[r2SCAN+rVV10] a-SiO2 with an OH site density of 4.1 sites/nm², reaction [C4H12NSi]* + Mo(MeCp)(CO)2(NO) → [C4H12NSi]Mo(MeCp)(CO)(NO)* + CO (Mo(MeCp)(CO)2(NO) = dicarbonyl(methylcyclopentadienyl)(nitrosyl)molybdenum) at a full inhibitor layer of bis(dimethylamino)dimethylsilane (bound by SiMe2(NMe2)2 + H* → SiC4H12N* + C2H7N; 2.1 per nm²), 1.45 nm² cell (remark: not checked against measurements; an unconfirmed saddle; one patch of a glass that a learned potential made; the slab has a lower form): transition-state energy referenced to the reactants at infinite separation = 1.11 eV, activation energy from the adsorbed state = 1.88 eV
[transition-state theory on rev-vdW-DF2//r2SCAN+rVV10] Ru(0001) (clean surface), reaction [C6H5N]H* + NiCp2 → [C6H5N]Ni(C5H5)* + CpH (NiCp2 = bis(cyclopentadienyl)nickel) at a full inhibitor layer of aniline (bound by aniline → C6H6N* + ½ H2; 1.9 per nm²), less one molecule per cell,, 1.57 nm² cell, gas at 10 Pa (remark: not checked against measurements; a higher saddle may lie on the way; a spectator ligand has slipped on or left its metal; its electronic state is in doubt; with estimated vibrations): log10 of the site-normalised net rate (s⁻¹) at 150 °C, parallel reactions not considered = -14.8, log10 of the site-normalised net rate (s⁻¹) at 250 °C, parallel reactions not considered = -9.5, log10 of the site-normalised net rate (s⁻¹) at 350 °C, parallel reactions not considered = -5.9